With EAM (force field), we obtain for Ag$_{8}$CuNi [Cmmm, orthorhombic] (+3% (001) biaxial strain) an energy relative to the unstrained cell of 6.972 meV/atom and a mean in-plane stress, positive in tension of 2.082 GPa. Calculations on Bi$_{2}$ScAlO$_{6}$ [R3, rhombohedral] (+1.5% (0001) biaxial strain) with DFT (r2SCAN) yield an energy relative to the unstrained cell of 5.517 meV/atom and a mean in-plane stress, positive in tension of 4.597 GPa. Calculations on ordered Rb$_{2}$Se$_{0.5}$Te$_{0.5}$ [R-3m, rhombohedral] (-3.6% (11-20) biaxial strain) with PET-OMat-S+D3(BJ) (machine-learned potential) yield an energy relative to the unstrained cell of 8.349 meV/atom and a mean in-plane stress, positive in tension of -0.838 GPa. Calculations on CrMn$_{2}$Ni [P4/mmm, tetragonal] (-0.75% axial strain in the [100] direction) with PET-OMat-S (machine-learned potential) yield an energy relative to the unstrained cell of 0.069 meV/atom and a uniaxial stress, positive in tension of -0.239 GPa. With PET-OMat-S (machine-learned potential), we obtain for CaIrO3-type MgGeO$_{3}$ (uniaxially strained by +2.25% along [010], zero transverse strain) an energy relative to the unstrained cell of 4.579 meV/atom and a uniaxial stress, positive in tension of 6.803 GPa. Calculations on Na$_{2}$LaBiTeS$_{3}$ [Pm, monoclinic] (uniaxially strained by +1% along [001], zero transverse strain) with MACE-MPA-0+D3(BJ) (machine-learned potential) yield an energy relative to the unstrained cell of 0.595 meV/atom and a uniaxial stress, positive in tension of 0.719 GPa. With rVV10, we obtain for TeS$_{2}$ [C2, monoclinic] (shear strain of +2.25% between the [001] and [010] directions) (remark: doubtful: it relaxed to a cell whose proportions differ from the given one's by over 8%) an energy relative to the unstrained cell of 1.174 meV/atom and a shear stress of 0.620 GPa. Calculations on orthorhombic-II HfO$_{2}$ (-1.2% (001) biaxial strain) with DFT-PBEsol yield an energy relative to the unstrained cell of 4.057 meV/atom and a mean in-plane stress, positive in tension of -5.646 GPa. With DFT-PBEsol, we obtain for BaAu$_{2}$SiTe$_{3}$Se [P1, triclinic] (+1.6% axial strain in the [100] direction) an energy relative to the unstrained cell of 0.551 meV/atom and a uniaxial stress, positive in tension of 0.377 GPa. With DFT-PBEsol, we obtain for ordered Hg$_{0.5}$Zn$_{0.5}$S [Pna2$_{1}$, orthorhombic] ((001) plane strained biaxially by +2%, remaining dimensions unchanged) an energy relative to the unstrained cell of 8.254 meV/atom and a mean in-plane stress, positive in tension of 2.885 GPa. With rigid-ion Morse (force field), we obtain for Ca2Ti2SnSiO10 [C2] (+0.75% biaxial strain in the (010) plane) an energy relative to the unstrained cell of 0.756 meV/atom and a mean in-plane stress, positive in tension of 1.258 GPa. With OFR2, we obtain for BeZn$_{3}$Te$_{4}$ [I-42m, tetragonal] (-2% (001) biaxial strain) an energy relative to the unstrained cell of 6.186 meV/atom and a mean in-plane stress, positive in tension of -1.680 GPa. Calculations on Y2LuAlO6 [R-3] (-2% biaxial strain in the (10-10) plane) with SevenNet-l3i5+D3(BJ) (machine-learned potential) yield an energy relative to the unstrained cell of 7.884 meV/atom and a mean in-plane stress, positive in tension of -5.287 GPa. With DFT (r2SCAN), we obtain for Cs$_{2}$AuAs [Cmcm, orthorhombic] (+0.75% (001) biaxial strain) an energy relative to the unstrained cell of 0.462 meV/atom and a mean in-plane stress, positive in tension of 0.263 GPa. With DFT-PBEsol, we obtain for ordered Mg$_{0.5}$Zn$_{0.5}$O [Pmmn, orthorhombic] (-0.75% (100) biaxial strain) an energy relative to the unstrained cell of 1.500 meV/atom and a mean in-plane stress, positive in tension of -2.652 GPa. Calculations on Mg2SiO4 [Fd-3m] (+1% biaxial strain in the (110) plane) with rigid-ion Morse (force field) yield an energy relative to the unstrained cell of 2.078 meV/atom and a mean in-plane stress, positive in tension of 3.400 GPa. With PET-MAD-S 1.6 (machine-learned potential), we obtain for Sr$_{2}$CdSb$_{2}$ [Cmc2$_{1}$, orthorhombic] (-0.5% axial strain in the [001] direction) an energy relative to the unstrained cell of 0.071 meV/atom and a uniaxial stress, positive in tension of -0.132 GPa. With hybrid DFT (HSE06), we obtain for SnSi$_{6}$C [Pm, monoclinic] (-1.5% (100) biaxial strain) an energy relative to the unstrained cell of 6.507 meV/atom and a mean in-plane stress, positive in tension of -3.887 GPa. Calculations on PbO [Imm2, orthorhombic] ((001) plane strained biaxially by +1.6%, remaining dimensions unchanged) with DFT (r2SCAN) yield an energy relative to the unstrained cell of 2.629 meV/atom and a mean in-plane stress, positive in tension of 1.515 GPa. Calculations on ZnS [P6$_{3}$mc, hexagonal] (+3% (0001) biaxial strain) with DFT-PBEsol yield an energy relative to the unstrained cell of 16.38 meV/atom and a mean in-plane stress, positive in tension of 4.382 GPa. Calculations on MgInAlO$_{4}$ [R3m, rhombohedral] (+2% axial strain in the [0001] direction) with DFT (r2SCAN) yield an energy relative to the unstrained cell of 2.767 meV/atom and a uniaxial stress, positive in tension of 4.188 GPa. With LAK, we obtain for ordered Ge$_{0.5}$Si$_{0.5}$O$_{2}$ [Cmmm, orthorhombic] (shear strain of +1.5% between the [001] and [100] directions) an energy relative to the unstrained cell of 1.455 meV/atom and a shear stress of 3.556 GPa. With PET-OMat-S (machine-learned potential), we obtain for Sn$_{3}$Pb$_{3}$Si$_{2}$ [P3m1, trigonal] (+0.5% (0001) biaxial strain) an energy relative to the unstrained cell of 0.327 meV/atom and a mean in-plane stress, positive in tension of 0.305 GPa. Calculations on K$_{2}$CaH$_{3}$F [Immm, orthorhombic] (+0.5% (001) biaxial strain) with DFT (r2SCAN) yield an energy relative to the unstrained cell of 0.213 meV/atom and a mean in-plane stress, positive in tension of 0.348 GPa.